First-principles data

With r2SCAN+rVV10, we obtain for a-ZrO₂-Al₂O₃-HfO₂ (20.5 mol% Al₂O₃ and 19.3 mol% HfO₂, balance ZrO₂) (remark: a learned potential made the glass) a density ρ of 5.643 g cm⁻³, a tensile modulus of 151 GPa, a cation coordination number (mean) of 5.97, a bond length (mean) of 2.045 angstrom and an energy of formation from the elements of -3.55 eV per atom.
With r2SCAN+rVV10, we obtain for a-BaO-HfO₂-ZrO₂ (30 mol% HfO₂ and 30 mol% ZrO₂, balance BaO) (remark: a learned potential made the glass) a density ρ of 6.330 g cm⁻³, a tensile modulus of 79.4 GPa, a cation coordination number (mean) of 6.34, a bond length (mean) of 2.397 angstrom and an energy of formation from the elements of -3.52 eV per atom.
Calculations on amorphous In78Hf22 oxide with r2SCAN+rVV10 (remark: a learned potential made the glass) yield a density ρ of 7.425 g cm⁻³, a tensile modulus of 120 GPa, a cation coordination number (mean) of 5.84, a bond length (mean) of 2.150 angstrom and an energy of formation from the elements of -2.25 eV per atom.
Calculations on a-In₂O₃-ZnO-Al₂O₃ (45.5 mol% In₂O₃ and 6.1 mol% Al₂O₃, balance ZnO) with r2SCAN+rVV10 (remark: a learned potential made the glass) yield a density ρ of 6.221 g cm⁻³, a tensile modulus of 101 GPa, a cation coordination number (mean) of 5.05, a bond length (mean) of 2.087 angstrom and an energy of formation from the elements of -1.82 eV per atom.
With r2SCAN+rVV10, we obtain for amorphous Al77Hf23 oxynitride with 5% N (remark: a learned potential made the glass) a density ρ of 5.130 g cm⁻³, a tensile modulus of 164 GPa, a cation coordination number (mean) of 5.02, a bond length (mean) of 1.907 angstrom and an energy of formation from the elements of -3.24 eV per atom.
Calculations on amorphous Si70Mg30 oxide with a learned potential yield a density ρ of 2.395 g cm⁻³, an atomic density of 71.92 atoms/nm³ and a mean coordination number (CN) of cations of 4.185.
Calculations on a-Ta₂O₅-HfO₂-SiO₂-ZrO₂ (35.2 mol% SiO₂, 21.2 mol% Ta₂O₅ and 7.3 mol% ZrO₂, balance HfO₂) with r2SCAN+rVV10 (remark: a learned potential made the glass) yield a density ρ of 6.284 g cm⁻³, a tensile modulus of 89.7 GPa, a cation coordination number (mean) of 5.26, a bond length (mean) of 1.936 angstrom and an energy of formation from the elements of -3.21 eV per atom.
With r2SCAN+rVV10, we obtain for a-Si₀.₈₃Zr₀.₁₇O₂ (remark: a learned potential made the glass) a density ρ of 2.662 g cm⁻³, a tensile modulus of 70.5 GPa, a cation coordination number (mean) of 4.23, a bond length (mean) of 1.710 angstrom and an energy of formation from the elements of -3.05 eV per atom.
Calculations on a-HfO₂-ZrO₂-Al₂O₃ (40 mol% ZrO₂ and 14.3 mol% Al₂O₃, balance HfO₂) with r2SCAN+rVV10 (remark: a learned potential made the glass) yield a density ρ of 6.685 g cm⁻³, a tensile modulus of 135 GPa, a cation coordination number (mean) of 5.87, a bond length (mean) of 2.048 angstrom and an energy of formation from the elements of -3.58 eV per atom.
With DFT (r2SCAN), we obtain for amorphous Co₇₅P₂₀B₅ alloy (remark: a learned potential made the glass) a density ρ of 7.951 g cm⁻³, an average atomic coordination of 11.8, a bond length (mean) of 2.444 angstrom and an energy of formation from the elements of -0.113 eV per atom.
With r2SCAN+rVV10, we obtain for a-Te₆₇Ga₂₅Se₈ (remark: a learned potential made the glass) a density ρ of 5.345 g cm⁻³, a tensile modulus of 22.6 GPa, an average atomic coordination of 2.82, a bond length (mean) of 2.671 angstrom and an energy of formation from the elements of -0.179 eV per atom.
Calculations on amorphous P₂O₅/Al₂O₃-doped SiO₂ (9.9 mol% P₂O₅ and 7 mol% Al₂O₃) with r2SCAN+rVV10 (remark: a learned potential made the glass) yield a density ρ of 2.295 g cm⁻³, a tensile modulus of 64.9 GPa, a cation coordination number (mean) of 4.03, a bond length (mean) of 1.624 angstrom and an energy of formation from the elements of -2.87 eV per atom.
With r2SCAN+rVV10, we obtain for a-Te₆₄Ga₃₀As₆ (remark: a learned potential made the glass) a density ρ of 5.379 g cm⁻³, a tensile modulus of 26.3 GPa, an average atomic coordination of 3.01, a bond length (mean) of 2.673 angstrom and an energy of formation from the elements of -0.194 eV per atom.
Calculations on a-Y₂O₃-Al₂O₃-ZrO₂-TiO₂ (23.7 mol% Y₂O₃, 20.1 mol% Al₂O₃ and 18.7 mol% TiO₂, balance ZrO₂) with r2SCAN+rVV10 (remark: a learned potential made the glass) yield a density ρ of 4.661 g cm⁻³, a tensile modulus of 129 GPa, a cation coordination number (mean) of 5.90, a bond length (mean) of 2.109 angstrom and an energy of formation from the elements of -3.58 eV per atom.
Calculations on a-ZrO₂-TiO₂-Y₂O₃ (42.3 mol% TiO₂ and 5.8 mol% Y₂O₃, balance ZrO₂) with r2SCAN+rVV10 (remark: a learned potential made the glass) yield a density ρ of 4.934 g cm⁻³, a tensile modulus of 133 GPa, a cation coordination number (mean) of 6.33, a bond length (mean) of 2.095 angstrom and an energy of formation from the elements of -3.56 eV per atom.
With r2SCAN+rVV10, we obtain for a-Se₆₃Sb₃₁S₆ (remark: a learned potential made the glass) a density ρ of 4.948 g cm⁻³, a tensile modulus of 19.0 GPa, a bond length (mean) of 2.590 angstrom and an energy of formation from the elements of -0.111 eV per atom.
Calculations on amorphous In69Mg26W5 oxide with r2SCAN+rVV10 (remark: a learned potential made the glass) yield a density ρ of 6.259 g cm⁻³, a tensile modulus of 110 GPa, a cation coordination number (mean) of 5.43, a bond length (mean) of 2.114 angstrom and an energy of formation from the elements of -2.05 eV per atom.
With r2SCAN+rVV10, we obtain for a-ZrO₂-Al₂O₃-SiO₂-HfO₂ (12.4 mol% Al₂O₃, 9 mol% SiO₂ and 7.9 mol% HfO₂, balance ZrO₂) (remark: a learned potential made the glass) a density ρ of 5.126 g cm⁻³, a tensile modulus of 136 GPa, a cation coordination number (mean) of 5.94, a bond length (mean) of 2.053 angstrom and an energy of formation from the elements of -3.51 eV per atom.
With a learned potential, we obtain for a-S₆₁.₆Ge₂₁Te₁₇.₄ a density ρ of 3.098 g cm⁻³, an atomic density of 32.63 atoms/nm³ and an average coordination number Z of 2.444.
With r2SCAN+rVV10, we obtain for a-Te₄₆Se₃₅Ge₁₉ (remark: a learned potential made the glass) a density ρ of 4.944 g cm⁻³, a tensile modulus of 17.1 GPa, an average atomic coordination of 2.44, a bond length (mean) of 2.555 angstrom and an energy of formation from the elements of -0.0389 eV per atom.
With a learned potential, we obtain for a-Al₂O₃-SiO₂ (43.9 mol% Al₂O₃, balance SiO₂) a density ρ of 2.610 g cm⁻³, an atomic density of 77.68 atoms/nm³ and a mean coordination number (CN) of cations of 4.231.
With r2SCAN+rVV10, we obtain for amorphous Ta79Ga21 oxide (remark: a learned potential made the glass) a density ρ of 7.133 g cm⁻³, a tensile modulus of 90.6 GPa, a cation coordination number (mean) of 5.48, a bond length (mean) of 1.954 angstrom and an energy of formation from the elements of -2.85 eV per atom.
With r2SCAN+rVV10, we obtain for a-B₂O₃-SiO₂-Al₂O₃ (27.6 mol% SiO₂ and 12.1 mol% Al₂O₃, balance B₂O₃) (remark: a learned potential made the glass) a density ρ of 2.024 g cm⁻³, a tensile modulus of 35.4 GPa, a cation coordination number (mean) of 3.34, a bond length (mean) of 1.482 angstrom and an energy of formation from the elements of -2.67 eV per atom.
With r2SCAN+rVV10, we obtain for a-Al₀.₇₁Si₀.₂₂Hf₀.₀₇O₁.₁₄N₀.₃₄ (remark: a learned potential made the glass) a density ρ of 3.570 g cm⁻³, a tensile modulus of 149 GPa, a cation coordination number (mean) of 4.42, a bond length (mean) of 1.825 angstrom and an energy of formation from the elements of -2.70 eV per atom.
With r2SCAN+rVV10, we obtain for a-Al₂O₃-P₂O₅ (29 mol% P₂O₅, balance Al₂O₃) (remark: a learned potential made the glass) a density ρ of 2.856 g cm⁻³, a tensile modulus of 113 GPa, a cation coordination number (mean) of 4.38, a bond length (mean) of 1.727 angstrom and an energy of formation from the elements of -2.96 eV per atom.
With r2SCAN+rVV10, we obtain for a-ZrO₂-SiO₂-Al₂O₃ (39.4 mol% SiO₂ and 3.6 mol% Al₂O₃, balance ZrO₂) (remark: a learned potential made the glass) a density ρ of 4.066 g cm⁻³, a tensile modulus of 96.8 GPa, a cation coordination number (mean) of 5.25, a bond length (mean) of 1.958 angstrom and an energy of formation from the elements of -3.33 eV per atom.
Calculations on a-Si₀.₅₄Al₀.₂₆Y₀.₁₄B₀.₀₆O₀.₇₉N₀.₆₅ with r2SCAN+rVV10 (remark: a learned potential made the glass) yield a density ρ of 3.232 g cm⁻³, a tensile modulus of 145 GPa, a cation coordination number (mean) of 4.35, a bond length (mean) of 1.863 angstrom and an energy of formation from the elements of -2.21 eV per atom.
Calculations on amorphous Hf80Zr20 oxynitride with 50% N with r2SCAN+rVV10 (remark: a learned potential made the glass) yield a density ρ of 9.244 g cm⁻³, a tensile modulus of 158 GPa, a cation coordination number (mean) of 5.95, a bond length (mean) of 2.144 angstrom and an energy of formation from the elements of -2.67 eV per atom.
With r2SCAN+rVV10, we obtain for a-SnO₂-Ga₂O₃-ZnO (34.5 mol% ZnO and 19 mol% Ga₂O₃, balance SnO₂) (remark: a learned potential made the glass) a density ρ of 6.037 g cm⁻³, a tensile modulus of 110 GPa, a cation coordination number (mean) of 5.08, a bond length (mean) of 1.996 angstrom and an energy of formation from the elements of -1.79 eV per atom.
With r2SCAN+rVV10, we obtain for amorphous Nb₂O₅-doped HfO₂ (13 mol% Nb₂O₅) (remark: a learned potential made the glass) a density ρ of 8.178 g cm⁻³, a tensile modulus of 129 GPa, a cation coordination number (mean) of 6.37, a bond length (mean) of 2.080 angstrom and an energy of formation from the elements of -3.50 eV per atom.
Calculations on a-Te₅₁Ge₂₄In₁₉S₆ with r2SCAN+rVV10 (remark: a learned potential made the glass) yield a density ρ of 5.499 g cm⁻³, a tensile modulus of 27.2 GPa, an average atomic coordination of 3.14, a bond length (mean) of 2.768 angstrom and an energy of formation from the elements of -0.147 eV per atom.
Calculations on amorphous Hf30Sn26Zn26In18 oxide with r2SCAN+rVV10 (remark: a learned potential made the glass) yield a density ρ of 7.360 g cm⁻³, a tensile modulus of 117 GPa, a cation coordination number (mean) of 5.59, a bond length (mean) of 2.081 angstrom and an energy of formation from the elements of -2.38 eV per atom.